Q: What does HSEsol give for ordered Sn0.75Ge0.25S (space group R3, No. 146)?
A: The volume is 22.9 Å³/atom.

Task: estimate the DFT (r2SCAN) result for Nb3MoN4 (niobium molybdenum nitride) (space group P-6m2, No. 187) (spin-orbit: if heavy).
Answer: lowest principal value of ρ_e-ph at 300 K from r2SCAN with any correction for spin-orbit interaction 22.54 μΩ-cm, resistivity along the most resistive direction divided by that along the least resistive (r²SCAN, any spin-orbit correction included) 1.11, phonon contribution to the resistivity at 77 K from Ziman's formula with the r2SCAN functional and any spin-orbit coupling (SOC) correction 1.15 μΩ-cm, r2SCAN phonon-limited temperature coefficient of resistivity α at 300 K with any correction for spin-orbit coupling 0.480 % per K, Drude relaxation time at 300 K (r2SCAN, with any spin-orbit correction) 13.8 fs and ω_p (r2SCAN + SOC correction, if any) 3.83 eV

Task: estimate the r²SCAN+rVV10 result for HfTiAlB6 (hafnium titanium aluminum boride) (space group P-6m2, No. 187).
Answer: bulk modulus 242 GPa

Task: estimate the DD-r²SCANH with spin-orbit coupling result for ScGaAs2 (space group Pmc21).
Answer: computed band gap 1.45 eV

Task: estimate the hybrid DFT (HSE06) result for CaCoN (space group P42/mmc) (temperature: 300).
Answer: fraction of the scattering of heat-carrying phonons arising from four-phonon (4ph) processes in an HSE06 Boltzmann transport calculation at 300 K 8.3 % and phonon mean-free-path at a normalised accumulated thermal conductivity of 0.5 at 300 K (Peierls–Boltzmann equation, HSE06) 20.7 nm

Q: What does DFT (r2SCAN) give for Rb6BaBi7O21 (rubidium barium bismuth oxide) (space group R-3, No. 148)?
A: The RMS Fermi velocity v_F,rms is 4.17 10⁵ m/s, the a-axis plasma energy ħω_p is 1.79 eV, the b-axis plasma energy ħω_p is 1.79 eV and the c-axis plasma frequency is 2.12 eV.

Task: estimate the DFT (r2SCAN) result for ZnGeTeO6 (space group P312, No. 149).
Answer: ρ 6.19 g/cc, formation energy with respect to competing phases 5 meV/atom and crystal binding energy relative to isolated atoms 4.16 eV/atom

Task: estimate the r²SCAN, from the Fermi surface result for PtZn4 intermetallic (space group Cmcm, No. 63).
Answer: ⟨ω_p⟩ 6.30 eV

Task: estimate the hybrid DFT (HSE06) result for ordered Ga0.5Al0.5I2 (space group Pnna, No. 52).
Answer: computed minimum direct band gap 3.96 eV

Q: What does vdW-DF-cx give for AsTeSe2 (space group P1)?
A: The formation energy per atom is 0.03 eV/atom.

Task: estimate the HSE06+D3 result for Cs2LiBi (space group P63/mmc).
Answer: computed minimum direct band gap 1.01 eV, ρ 4.96 g/cc and formation energy with respect to competing phases 92 meV/atom

Q: What does hybrid DFT (HSE06) give for Cr2PN3 (space group Cmc21, No. 36)?
A: The computed band gap is 2.09 eV.

Q: What does Boltzmann equation in PET-MAD, on a structure that the potential relaxed and DFT didn't give for K2Ba3Ta2W2O15 (space group P-3m1, No. 164) (temperature: 300)?
A: The average κ_L at 300 K (MLIP, BTE) is 2.35 W/(m·K), the lattice contribution to the thermal conductivity at 300 K, maximum over all directions (Boltzmann transport, machine-learnt potential) is 3.10 W/(m·K), the κ_L along the lowest-κ direction at 300 K (MLIP, BTE) is 0.84 W/(m·K), the lattice thermal conductivity anisotropy ratio κ_max/κ_min at 300 K (BTE, machine-learned potential) is 3.69, the directionally averaged lattice thermal conductivity κ_L of the isotopically pure crystal at 300 K from the phonon BTE with an ML potential is 2.39 W/(m·K) and the phonon ⟨Γ/ω⟩ at 300 K (MLIP, BTE) is 2.49 %.

Task: estimate the DFT (r2SCAN) result for the (011) surface of Lu2Sc2Te3Se2S2 (space group P-1).
Answer: ionization potential 5.62 eV

Q: What does DFT (r2SCAN) give for HfTa11C6 (hafnium tantalum carbide) (space group P-3m1, No. 164)?
A: The total magnetic moment per atom is 0.00 Bohr magnetons per atom.

Q: What does Boltzmann equation in PET-MAD, on a structure that the potential relaxed and DFT didn't give for Mg2Mo3O8 (space group P63mc) (temperature: 300)?
A: The proportion of lattice thermal conductivity due to interband phonon tunnelling at 300 K (Boltzmann transport, machine-learned interatomic potential) is 2.03 %, the fraction of the scattering of heat-carrying phonons arising from four-phonon (4ph) processes at 300 K in a Boltzmann transport calculation with a machine learning interatomic potential (MLIP) is 3.0 %, the cutoff MFP giving half of the total lattice thermal conductivity at 300 K by the BTE with a machine-learned force field is 76.5 nm, the phonon thermal conductivity along a at 300 K from the BTE with MLIP force constants is 19.99 W/(m·K), the MLIP-based phonon thermal conductivity in the b direction at 300 K from Boltzmann transport theory is 19.99 W/(m·K) and the c-axis lattice thermal conductivity at 300 K from the Boltzmann transport equation with a machine-learned potential is 9.80 W/(m·K).